DFT results

| formula | symmetry | functional | result |
|---|---|---|---|
| AgAuIn3AsTe4 | C2 | r²SCAN+rVV10 | compression modulus 32 GPa |
| hexagonal Cr2GaC | P63/mmc, #194 | r2SCAN | shear elastic modulus 89 GPa; Young's modulus 222 GPa |